{"formula": "zinc oxide", "case": "N substitutional on O, q = +1, 2 unpaired spins", "xc": "HSE06 hybrid DFT", "remark": "from a small supercell, whose images affect the defect strongly", "distance between N and its 2 nearest Zn neighbours [Å]": 2.02, "harmonic nitrogen–zinc stretch constant for the 2 closest zinc atoms [eV/Å²]": 3.3, "distance between N and its 3rd closest Zn neighbor [Å]": 2.11, "N–Zn stretching force constant for the 3rd nearest Zn atom [eV/Å²]": 1.1, "separation between nitrogen and its 4th closest neighboring zinc atom [Å]": 2.35, "spring constant along the line from nitrogen to the 4th closest zinc atom [eV/Å²]": -0.8}